Simulation summary

Q: What does PBEsol on r2SCAN geometries give for 1/2[11̄0](111) slip in cubic zinc monosulfide (#216) (in the glide set) (remark: not checked against measurements)?
A: The unstable stacking fault energy γ_usf with relaxation only normal to the slip plane is 2827 mJ/m².

Task: estimate the LDA on r2SCAN geometries result for slip by 1/6[11-2] on (111) in SiC (F-43m) (in the glide set) (remark: not checked against measurements).
Answer: unstable stacking fault energy γ_usf with relaxation only normal to the slip plane 3009 mJ/m² and γ-surface energy at the full slip vector, atoms relaxed only perpendicular to the slip plane -0.7 mJ/m²

Q: What does LDA on r2SCAN geometries give for 1/6[112̄](111) slip in cubic germanium (#227) (in the glide set) (remark: not checked against measurements)?
A: The unstable stacking fault energy γ_usf with relaxation only normal to the slip plane is 1538 mJ/m² and the γ-surface energy at the full slip vector, atoms relaxed only perpendicular to the slip plane is 72.6 mJ/m².

Task: estimate the PBEsol on r2SCAN geometries result for 1/2[110](001) slip in cubic carbon (#227) (between atomic planes 0.89 Å apart) (remark: not checked against measurements).
Answer: unstable stacking fault energy γ_usf with relaxation only normal to the slip plane 15251 mJ/m²

Q: What does HSE06 on r2SCAN geometries give for 1/2[11̄0](111) slip in cubic gallium monophosphide (#216) (in the shuffle set, under 2% tensile biaxial strain in the plane) (remark: not checked against measurements)?
A: The unstable stacking fault energy γ_usf with relaxation only normal to the slip plane is 1617 mJ/m².

Task: estimate the LDA on r2SCAN geometries result for slip by 1/2[1-10] on (111) in NiSi2 (Fm-3m) (between atomic planes 1.55 Å apart) (remark: not checked against measurements; the true top may lie between two points).
Answer: unstable SFE with both in-plane and out-of-plane relaxation 797 mJ/m²

Task: estimate the r2SCAN result for 1/6[112̄](111) slip in cubic aluminium antimonide (#216) (in the glide set, under 2% compressive biaxial strain in the plane) (remark: not checked against measurements).
Answer: unstable stacking fault energy γ_usf with relaxation only normal to the slip plane 1210 mJ/m², u_max/u_slip on the γ-line, with relaxation only perpendicular to the slip plane 0.5, ideal shear strength (atoms relaxed only normal to the slip plane) 16.19 GPa and γ-surface energy at the full slip vector, atoms relaxed only perpendicular to the slip plane 22.5 mJ/m²

Task: estimate the PBEsol on r2SCAN geometries result for 1/2[11̄0](110) slip in cubic cadmium(II) telluride (#216) (remark: not checked against measurements).
Answer: unstable stacking fault energy γ_usf with relaxation only normal to the slip plane 549 mJ/m²

Task: estimate the r2SCAN result for 1/2[11̄0](111) slip in cubic zinc monoselenide (#216) (in the shuffle set, under 3% tensile strain along the plane's normal, counting the work against that constant stress) (remark: not checked against measurements).
Answer: unstable stacking fault energy γ_usf with relaxation only normal to the slip plane 840 mJ/m², u_max/u_slip on the γ-line, with relaxation only perpendicular to the slip plane 0.5 and ideal shear strength (atoms relaxed only normal to the slip plane) 7.00 GPa